Computed values

## bare Cu(111) versus amorphous HfO2 with 6.7 OH per nm², initial uptake of (cyclopentadienyl)tris(dimethylamido)hafnium after the inhibitor pyrrole (100 Pa; a layer with a one-molecule gap in each cell wherever it stays), precursor at 10 Pa
transition-state theory on optB88-vdW//r2SCAN+rVV10 (no better than guessing on published processes) results
remark: r2SCAN+rVV10 missed its lab check on sticking probabilities; first steps on ideal surfaces, not a film's selectivity; one patch of a glass that a learned potential made; this approach missed its lab check on selectivity; uptake on Cu(111) is rough; uptake on HfO2 is rough
log10[uptake rate on Cu(111) / uptake rate on HfO2] at 150 °C: -0.1